First-principles data

We ran r2SCAN+rVV10 with dielectric-dependent hybrid r2SCAN band edges on P-4m2 InGaAs2(112) [zincblende (110)] on P-4m2 AlInAs2(112) [zincblende (110)], fit 2 (remark: not checked against measurements) and found that its VBO (InGaAs$_{2}$ relative to AlInAs$_{2}$) is 0.33 eV and its CBO (InGaAs$_{2}$ relative to AlInAs$_{2}$) is -0.67 eV.

We ran r2SCAN+rVV10 with HSE06 band edges on F$\bar{4}$3m InAs(110) on P2$_{1}$/c Ba$_{2}$TiO$_{4}$(10$\bar{1}$) and found that its VBO (InAs relative to Ba$_{2}$TiO$_{4}$) is 2.54 eV and its CBO (InAs relative to Ba$_{2}$TiO$_{4}$) is -2.94 eV.

We ran r2SCAN+rVV10 with HSE06 band edges on P-4m2 AlInAs2(100) [zincblende (110)] on P21/m TiS3(001) and found that its VBO (AlInAs$_{2}$ relative to TiS$_{3}$) is -0.54 eV and its CBO (AlInAs$_{2}$ relative to TiS$_{3}$) is -0.23 eV.

When Fd-3m MgAl2O4(110) on Pna21 BiInO3(100) is calculated with r2SCAN+rVV10 with HSE06 band edges, the VBO (MgAl$_{2}$O$_{4}$ relative to BiInO$_{3}$) is -0.91 eV.